Calculated properties

When Zr5N4 in I4/m is calculated with DFT (r2SCAN), the shear modulus is 113 GPa and the Young's modulus is 290 GPa.
When hexagonal indium molybdenum sulfide (In$_{2}$MoS$_{2}$) in P6$_{3}$/mmc, no. 194 is calculated with DFT (r2SCAN), the root-mean-square Fermi velocity is 11.91 10⁵ m/s, the plasma frequency along a is 7.83 eV, the plasma frequency along b is 7.83 eV, the plasma frequency along c is 2.35 eV and the mean plasma frequency within the layers in r2SCAN is 7.83 eV.